Simulation summary

Q: What does PBE give for orthorhombic SnGeO$_4$ (Pnc2, No. 30)?
A: The frequency of the lowest Γ-point optical mode (negative values denote imaginary frequencies) is 144.7 cm⁻¹.